First-principles data

With r²SCAN with spin–orbit coupling, we obtain for electron transport in YBaSe₂F (P4/mmm) a peak thermoelectric power factor per relaxation time at 600 K for a thermopower magnitude of 100 μV/K or more of 10 ×10¹⁰ W/(m K² s) and a peak thermoelectric power factor per relaxation time at 900 K for a thermopower magnitude of 100 μV/K or more of 22 ×10¹⁰ W/(m K² s). With r2SCAN meta-GGA, we obtain for AlGeO3 (P-31m) a frequency of the highest phonon mode of 855 cm^-1, a highest zone-center longitudinal optical phonon frequency of 855 cm^-1, a mean vibrational frequency of 455 cm^-1, a θD (from mean phonon frequency) of 874 K, a largest phonon band gap of 57 cm^-1 and a zero-point energy correction of 84.7 meV per atom. Calculations on FeGeSbO₆ (P3̄1c) with r²SCAN+U and HSE06 yield a static εr of 16.6. With r²SCAN with spin–orbit coupling, we obtain for electrons in BaCuScTe3 (Cmcm) (remark: The undoped crystal's own electrons and holes change the coefficient by 10 μV/K or more up to 10¹⁸ per cm³ at 300 K, up to 10¹⁹ at 600 K and up to 10²⁰ at 900 K, and the second set's often at heavier doping and lower temperature too. Those values, of which some even have their sign reversed, hang on the gap, and on giving electrons and holes the same relaxation time. r2SCAN usually makes a gap too narrow. HSE06 gives these bands a gap of 0.60 eV) an absolute Seebeck coefficient S(T = 900 K) at doping level N = 1e+18 cm⁻³ of 27 μV/K, an absolute Seebeck coefficient S(T = 900 K) at doping level N = 1e+19 cm⁻³ of -80 μV/K, an absolute Seebeck coefficient S(T = 900 K) at doping level N = 1e+20 cm⁻³ of -203 μV/K and an absolute Seebeck coefficient S(T = 900 K) at doping level N = 1e+21 cm⁻³ of -80 μV/K. Calculations on holes in SnGa₂CaO₆ (R3̄) with r²SCAN with spin–orbit coupling yield a maximum PF/τ at 300 K of 37 ×10¹⁰ W/(m K² s), a maximum PF/τ at 600 K of 40 ×10¹⁰ W/(m K² s) and a maximum PF/τ at 900 K of 39 ×10¹⁰ W/(m K² s). With r²SCAN with spin–orbit coupling, we obtain for AlCdSbTe (R3m) a ratio of a-axis electrical conductivity to relaxation time at 900 K without doping of 0.0014 ×10¹⁸ per Ω m s and a σcc/τ at zero doping and T = 900 K of 0.00085 ×10¹⁸ per Ω m s. With r2SCAN meta-GGA, we obtain for Sr2ZnO3 (C2/c) an electron-phonon contribution to the band gap temperature coefficient at 300 K (fixed lattice) of -0.75 meV/K, a constant-volume zero-point band-gap renormalisation of -420 meV and a fixed-lattice el-ph ΔEg(300 K) including ZPR of -539 meV. With r²SCAN and r²SCAN+rVV10, we obtain for Ba₄As₂O (I4mm) (remark: signs depend on the cell's orientation) a r51 (ionic) of 7.21 pm/V, a r33 (ionic) of -3.40 pm/V and a r13 (ionic) of 1.92 pm/V.